Simulation summary

Within r2SCAN meta-GGA, orthorhombic Pb$_{4}$SSe$_{2}$Te (Cmmm) (remark: doubtful) is found to have an electron band mass of 0.15 m₀. monoclinic Hf$_{2}$Zr$_{2}$GeSi (C2) was studied in HSE06 hybrid DFT, where its formation energy per atom equals -0.8 eV atom⁻¹. Within DFT (PBEsol), monoclinic CdSnS$_{2}$ (C2/m) (+2.4% (001) biaxial strain) is found to have a volume per atom of 22 A^3/atom. Within GFN1-xTB (tight binding), eta-Ti$_{3}$N$_{2}$ (at 10 GPa) is found to have a volume per atom of 10 A^3/atom.